Computed values

Formula	Symmetry	Case	Method	V/N [A^3/atom]
RbNa5As2	Immm	+0.5% biaxial strain in the (010) plane	r2SCAN	32.1
Ti5Ta	P-62m, hexagonal	ε_[0001] = -2.4%, uniaxial	r²SCAN+SOC	17.3